MoSeTe (P63mc), +0.5% biaxial strain in the (0001) plane; rev-vdW-DF2; strain component in the direction normal to (0001) -0.213 %